Simulation summary

Q: What does TASK on r2SCAN geometries give for GaN (space group P63mc) with 2.08% Se occupancy of the N sites (9.2×10²⁰ Se atoms per cm³) (periodic neutral impurities, r2SCAN lattice of the undoped host, spin-orbit coupling neglected) (remark: not checked against measurements)?
A: The valence-band shift ΔEv relative to the undoped crystal, aligned at the host cores is -0.016 eV, the Bloch character retained by the valence band edge is 98 %, the projection of the VBM state onto Se is 2.0 %, the shift of the conduction band minimum on doping, referenced to the host atomic cores is -0.038 eV, the conduction-band-edge spectral weight after doping is 97 % and the projection of the CBM state onto Se is 0.6 %.

Task: estimate the LAK on r2SCAN geometries result for Si3Ge (P-4m2) with a substitutional Sb concentration of 3.8×10²⁰/cm³ (3.12% of Ge lattice sites) (ordered alloy, periodically repeated neutral dopants, lattice constants fixed at the undoped r2SCAN values, no SOC) (remark: not checked against measurements).
Answer: valence-band shift ΔEv relative to the undoped crystal, aligned at the host cores -0.021 eV, Bloch character retained by the valence band edge 100 %, projection of the VBM state onto Sb 1.2 %, shift of the conduction band minimum on doping, referenced to the host atomic cores -0.071 eV, conduction-band-edge spectral weight after doping 97 % and projection of the CBM state onto Sb 4.5 %

Task: estimate the LAK on r2SCAN geometries result for Ge-site-doped SiGe (F-43m) with 3.7×10²⁰ Ga atoms per cm³ (1.56% of that sublattice) (ordered alloy, periodically repeated neutral dopants, lattice constants fixed at the undoped r2SCAN values, no SOC) (remark: not checked against measurements).
Answer: valence-band shift ΔEv relative to the undoped crystal, aligned at the host cores 0.068 eV, Bloch character retained by the valence band edge 96 %, projection of the VBM state onto Ga 2.5 %, shift of the conduction band minimum on doping, referenced to the host atomic cores 0.029 eV, conduction-band-edge spectral weight after doping 99 % and projection of the CBM state onto Ga 0.4 %

Task: estimate the HSE06 on r2SCAN geometries result for Ge-site-doped SiGe (F-43m) with 3.7×10²⁰ Bi atoms per cm³ (1.56% of that sublattice) (ordered alloy, periodically repeated neutral dopants, lattice constants fixed at the undoped r2SCAN values, no SOC) (remark: not checked against measurements).
Answer: valence-band shift ΔEv relative to the undoped crystal, aligned at the host cores -0.015 eV, Bloch character retained by the valence band edge 100 %, projection of the VBM state onto Bi 1.1 %, shift of the conduction band minimum on doping, referenced to the host atomic cores -0.056 eV, conduction-band-edge spectral weight after doping 95 % and projection of the CBM state onto Bi 3.6 %

Q: What does LAK on r2SCAN geometries give for Si-site-doped SiGe (F-43m) with 3.7×10²⁰ B atoms per cm³ (1.56% of that sublattice) (ordered alloy, periodically repeated neutral dopants, lattice constants fixed at the undoped r2SCAN values, no SOC) (remark: not checked against measurements)?
A: The valence-band shift ΔEv relative to the undoped crystal, aligned at the host cores is 0.044 eV, the Bloch character retained by the valence band edge is 99 %, the projection of the VBM state onto B is 1.1 %, the shift of the conduction band minimum on doping, referenced to the host atomic cores is 0.032 eV, the conduction-band-edge spectral weight after doping is 100 % and the projection of the CBM state onto B is 0.3 %.

Task: estimate the TASK on r2SCAN geometries result for the Ia-3 phase of In2O3 in which tantalum substitutes for 6.25% of the indium atoms (1.9×10²¹ dopants per cm³) (periodic neutral impurity centers of point group 2, first coordination shell of 6 O, pristine r2SCAN lattice vectors, non-SOC calculation) (remark: not checked against measurements; another form is close in energy, and other methods may prefer it; its carriers just fill a band of the ordered array, and might be free in a random alloy).
Answer: valence-band shift ΔEv relative to the undoped crystal, aligned at the host cores -0.192 eV, Bloch character retained by the valence band edge 84 %, projection of the VBM state onto Ta 0.2 %, shift of the conduction band minimum on doping, referenced to the host atomic cores -0.120 eV, conduction-band-edge spectral weight after doping 97 % and projection of the CBM state onto Ta 1.6 %

Task: estimate the TASK on r2SCAN geometries result for Si:Tl (Fd-3m, [Tl] = 7.7×10²⁰ cm⁻³, 1.56% of Si sites) (periodic neutral impurities, r2SCAN lattice of the undoped host, spin-orbit coupling neglected) (remark: not checked against measurements).
Answer: valence-band shift ΔEv relative to the undoped crystal, aligned at the host cores 0.252 eV, Bloch character retained by the valence band edge 80 %, projection of the VBM state onto Tl 9.8 %, shift of the conduction band minimum on doping, referenced to the host atomic cores 0.052 eV, conduction-band-edge spectral weight after doping 97 % and projection of the CBM state onto Tl 1.8 %

Q: What does TASK on r2SCAN geometries give for SnO2 (space group P42/mnm) with 2.08% of the Sn atoms replaced by Ta (5.7×10²⁰ cm⁻³) (periodic neutral impurities, r2SCAN lattice of the undoped host, spin-orbit coupling neglected) (remark: not checked against measurements)?
A: The valence-band shift ΔEv relative to the undoped crystal, aligned at the host cores is -0.021 eV, the Bloch character retained by the valence band edge is 98 %, the projection of the VBM state onto Ta is 0.0 %, the shift of the conduction band minimum on doping, referenced to the host atomic cores is 0.026 eV, the conduction-band-edge spectral weight after doping is 99 % and the projection of the CBM state onto Ta is 0.6 %.